First-principles data

At the r2SCAN-D4//ωB97X-D3(BJ) level, the reactant complex of the gas-phase reaction Ti(N(CH3)2)4 + SiH(NH2)3 → TiH(N(CH3)2)3 + Si(NH2)3(N(CH3)2) (singlet; second reactant: a molecular model of a hydride on nitride; surface modeled: silicon nitride) (remark: not checked against measurements) shows an enthalpy relative to the separated reactants at 298 K of -3.0 kJ/mol. According to PBE0-D3(BJ)//ωB97X-D3(BJ), a reaction intermediate along the gas-phase insertion pathway from TiBr4 and SiH2 to Ti(SiH2Br)Br3 (singlet, with both the old and the new bonds, off the path) (remark: not checked against measurements) has an enthalpy relative to the separated reactants at 298 K of -132.7 kJ/mol. According to PW6B95-D3(BJ)//ωB97X-D3(BJ), the complex of WHCl5 with Al(CH3)2Cl formed when WCl6 and AlH(CH3)2 exchange ligands in the gas phase (singlet) (remark: not checked against measurements) has an enthalpy relative to the separated reactants at 298 K of -145.4 kJ/mol. According to PBE0-D3(BJ)//ωB97X-D3(BJ), the encounter complex of MoCl4 and NH3 en route to the oxidative-addition product MoH(NH2)Cl4 in the gas phase (triplet) (remark: not checked against measurements) has an enthalpy relative to the separated reactants at 298 K of -105.9 kJ/mol.